First-principles data

rev-vdW-DF2 run on Sb4Te3 (C2/m, No. 12) finished: theoretical band gap = 0.00 eV
GFN1-xTB (tight binding) run on NbWS4 (P1), neutral Nb vacancy, 36-atom cell (remark: doubtful: this method may have relaxed the cell to another structure than the given one) finished: density of states within about 0.4 eV of the Fermi level = 0.556 states/eV per atom
BEEF-vdW run on Ca2RhPdSn4 (Amm2) finished: density of states within about 0.4 eV of the Fermi level = 0.383 states/eV per atom
HSE06 run on scandium indium nitride (Sc7InN8) (P4/mmm, No. 123), yttrium dopant on a scandium site (site 1 of 4), with 14.3% yttrium finished: theoretical widest gap near the Fermi level = 1.029 eV, theoretical gap between filled and empty levels = 1.029 eV